{"formula": "initially bare InP(110), after adsorbing 20.4 F per nm²", "case": "reaction F(g) → F(surface), 1.47 nm² cell", "xc": "r2SCAN+rVV10", "remark": "this method missed its lab check on metals; a rebuilt layer, which a real surface needn't reach", "mean reaction energy (from zero up to this coverage) [eV]": -4.36}
{"formula": "gas-phase reaction IrF6 + H2 → IrHF5 + HF", "xc": "ωB97M(2)//PBE0-D3(BJ)", "remark": "not checked against measurements", "reaction enthalpy at 298 K [kJ/mol]": -18.4}
{"formula": "HfAl₂O₅ glass", "case": "reaction Hf-O + HF → Hf-F + H-O of one molecule with one Hf-O bond, at one 2.07 Å bond picked for a low product, with the attacked Hf bonded to 7 O, and the leaving O to 2 Al and 1 Hf at angles of 103° and 104° to the bond", "xc": "r2SCAN on r2SCAN+rVV10 geometries", "remark": "the same calculation in r2SCAN+rVV10 missed its lab check on reaction energies; a learned potential made the glass; other bonds change too; the search is unsure in glasses with a metal; the molecule splits at another bond first; the attacked bond doesn't fully break", "reaction energy (from the free gas and the empty glass, negative if favourable) [eV]": -1.25}
{"formula": "the aqueous cleavage of the Si-O bond of Si(OH)F2-OSiH3 (a cluster model of SiO2) by HF with H3PO4", "case": "3 further explicit waters, etchant at 1 mol/L, its parts already together, associative path", "xc": "B3LYP-D4/C-PCM", "remark": "this method missed its lab check", "Gibbs energy rise at 25 °C (between the two points that set ωB97M-V's barrier) [kJ/mol]": 46.8}
{"formula": "a free-standing (101) film of 8 cation layers cut from polar orthorhombic (Pca21) Hf0.5Zr0.5O2", "case": "polar axis c, Hf and Zr in alternate planes, with 1 × (O replaced by NH) on each face per 37 Å² cell", "xc": "r2SCAN+rVV10", "remark": "not checked against measurements", "mean bond length of N bound to 4 cations (inside the film) [Å]": 2.11, "mean Bader charge of N bound to 4 cations (inside the film) [e]": -1.66}
{"formula": "hydroxylated (101) face of α-cristobalite (SiO₂) bearing 4.9 Q³ silanols per nm²", "case": "etch step (*O)3GeF + HF(g) + H2O(g) → (*O)2GeF2 + *OH + H2O(g) (HF breaking the Ge-O back bond, with H2O as the proton's relay; Ge in place of the reacting Si atom), 1.63 nm² surface cell", "xc": "HSE06-D3(BJ)//r2SCAN+rVV10 with a ωB97M-V cluster correction", "remark": "not checked against measurements", "co-adsorption energy of both molecules before reaction (negative if bound) [eV]": -1.26, "reaction energy (from the separated reactants to the adsorbed products, before desorption) [eV]": -0.46}
{"formula": "a shorted capacitor of tetragonal (P4mm) BaTiO3 (001) between SrO-ended SrRuO3(001) electrodes", "case": "17 cation planes thick, ending in TiO2, cubic perovskite SrRuO3 strained to fit the film, abrupt single-domain model, with Zr in place of all the outermost cations at its top interface, polarized toward the top interface", "xc": "LDA on r2SCAN+rVV10 geometries", "remark": "not checked against measurements", "shift of the top interface's electron barrier from the stoichiometric interface's [eV]": 0.18}
{"formula": "CO2 adsorbed on Si-terminated TaSi2(10-12)", "xc": "r2SCAN+rVV10//rev-vdW-DF2", "remark": "the same calculation in rev-vdW-DF2 missed its lab check; the surface itself rearranges; some starts fell apart, so it may be short-lived", "adsorption energy (negative if bound) [eV]": -0.78, "formation energy (against H2O(g), CH4(g) and H2(g)) [eV]": 1.54}
{"formula": "amorphous TiO2 with 4.1 OH per nm²", "case": "H2 adsorbed on a full inhibitor layer of 3-hexyne (bound by hexyne + H* → C6H11*; 2.7 per nm²), 1.46 nm² cell", "xc": "rev-vdW-DF2//r2SCAN+rVV10", "remark": "r2SCAN+rVV10 missed its lab check on layers' densities and losses; one patch of a glass that a learned potential made", "molecular adsorption energy (negative if bound) [eV]": -0.08}
{"formula": "amorphous oxide of In and Ga in the atomic ratio 1:2", "case": "O atom (bonded to 1 In and 2 Ga; 2.89 Å from the defect) at an O vacancy (charge 0; the missing O was bonded to 4 Ga; nearest metals Ga at 1.8 Å, Ga at 2.1 Å, Ga at 2.3 Å, Ga at 2.3 Å and Ga at 3.2 Å)", "xc": "r2SCAN", "remark": "not checked against measurements; a learned potential made the glass; with the core hole its sign may differ", "initial-state O 1s binding-energy shift (relative to its element's mean in the defect-free film) [eV]": -0.28, "initial-state O 1s binding-energy shift (relative to the same atom without the defect) [eV]": -0.11}
{"formula": "OH⁻ attack on cluster-modeled low-k organosilicate (Si(CH₃)(OH)₂-OSi(OH)₃) in water with Si-O bond rupture", "case": "extra explicit waters: 3, etchant: 1 M, mechanism: associative", "xc": "ωB97M-V/SMD//B3LYP-D4", "remark": "this method missed its lab check", "Gibbs energy barrier at 25 °C (largest rise from the reactants or any minimum reached first) [kJ/mol]": 58.9, "log10 of the Eyring rate per bond in s⁻¹ (25 °C, 1 mol/L of etchant)": 2.5, "log10 of the second-order Eyring rate constant per bond in L mol⁻¹ s⁻¹ (25 °C, dilute limit)": 6.2}
{"formula": "InGaZnO₄ (amorphous, quench rate = 270 K/ps)", "case": "Ga atom (bonded to 4 O; 3.68 Å from the defect) at an O vacancy holding one H (charge -1; as H on metal; the missing O was bonded to 2 In and 1 Zn; nearest metals In at 1.9 Å, In at 2.0 Å, In at 2.6 Å, Ga at 3.2 Å and Ga at 3.3 Å)", "xc": "LAK on r2SCAN geometries", "remark": "such values missed their lab check; a learned potential made the glass; metals trap two of the electrons, and in HSE06 such forms are almost never as stable as charge +1; includes a lasting rearrangement of the glass; the sign means little, as η is near 1", "quadrupole coupling C_Q of ⁷¹Ga [MHz]": 16.7}
{"formula": "wurtzite zinc monoxide", "sg": "P6₃mc", "case": "Zn-site Zr (Zr_Zn), q = +2, defect density 1×10²⁰ cm⁻³, without phonon-carrier scattering, orientational average", "xc": "r2SCAN + T-matrix and Boltzmann transport", "remark": "this method missed its lab check on dopants that give free carriers; the defect's scattering is probably a little low; the change in the bonds probably reaches beyond the atoms calculated", "lattice thermal conductivity at 300 K (with only the defect's force-constant change) [W/(m K)]": 30.0}
{"formula": "hydroxylated h-La₂O₃(0001) slab carrying 10.0 OH groups per nm²", "case": "band of the bend of OH bonded to three La (mixed with the bend of OH bonded to two La; the 4th highest in wavenumber of 6 such; 5 modes per cell), cell area 1.2 nm²", "xc": "rev-vdW-DF2", "remark": "such values missed their lab check in r2SCAN+rVV10; one of several forms of this termination", "harmonic wavenumber (intensity-weighted mean) [cm-1]": 619}
{"formula": "1,3-CHD* → cyclo[CH₂CHCHCHCHCH]* + H* on the Mo(321) surface", "case": "chd: 1,3-cyclohexadiene", "xc": "RPBE//rev-vdW-DF2", "activation barrier from the adsorbed reactant [eV]": 0.82, "energy of the transition state relative to the gas-phase reactant [eV]": -0.86}
{"formula": "HfF4(100)", "case": "top Hf atom (originally bonded to 6 F) carrying 1 CH3 (the surface has 1 F fewer), 1.52 nm² cell", "xc": "r2SCAN+rVV10", "Bader charge of the Hf atom [e]": 2.78, "total Bader charge of the ligands [e]": -0.48, "outward displacement of the Hf atom [Å]": 0.02, "length of the Hf atom's shortest bond to the surface [Å]": 2.01, "number of the Hf atom's remaining bonds to the surface": 5}